crystal  space group  theory  formation enthalpy [eV per atom]
triclinic Li2O7W2  #2  DFT-r2SCAN  -2.4
monoclinic BaF7NiZn  #14  r²SCAN+U  -2.8
tetragonal In6Ni4Sr  #121  DFT-r2SCAN  -0.3
orthorhombic IrPd2V  #40  DFT-r2SCAN  -0.3
tetragonal InSb2Zr5  #140  DFT-r2SCAN  -0.7
GdNi4As2  P42/mnm  DFT-r2SCAN  -0.6
monoclinic Mn2RuSe4  #12  DFT-r2SCAN  -0.6
orthorhombic Mg5PdY  #63  DFT-r2SCAN  -0.3
orthorhombic GeLi2MgSe4  #31  DFT-r2SCAN  -1.1
Sr2NbN3  Cmc21  DFT-r2SCAN  -1.3
hexagonal CrIr6W  #187  DFT-r2SCAN  -0.3
RbNa2AlF6  P21/c  DFT-r2SCAN  -3.4
tetragonal Al2Fe5Ga  #139  DFT-r2SCAN  -0.1
hexagonal B4NbU  #191  DFT-r2SCAN  -0.8
La6Rh3Te  P21/m  DFT-r2SCAN  -0.9
tetragonal Pd2SiSnSr  #129  DFT-r2SCAN  -0.8
IrSn3S  C2/c  DFT-r2SCAN  -0.4
trigonal O6Rh2Sr  #162  DFT-r2SCAN  -1.3
monoclinic Br6LiRb2Ti  #12  r²SCAN+U+rVV10  -1.8
V4CrRu  Cmmm  DFT-r2SCAN  -0.2
monoclinic Li3MnNbO6  #5  r²SCAN+U  -2.5
orthorhombic CaF8Mn2Pb  #65  r²SCAN+U  -3.1
triclinic C6H4BF3N2Se  #2  r²SCAN+rVV10  -0.7
NaLiSn2S4  Fmm2  DFT-r2SCAN  -0.8
monoclinic AgAuBa4I2  #10  r²SCAN+rVV10  -1.1
cubic AlCo4Hf  #216  DFT-r2SCAN  -0.3
monoclinic ClFeO5Te2  #14  r²SCAN+U+rVV10  -1.3
rhombohedral O12Rb2ScTe3  #166  DFT-r2SCAN  -1.6
monoclinic BaGe2Ni2  #12  DFT-r2SCAN  -0.5
InSnBi  R3m  r²SCAN+rVV10  0.1
monoclinic Cu11Ga9  #10  DFT-r2SCAN  -0.1
La2Pd4GaSb3  P-4m2  DFT-r2SCAN  -1.0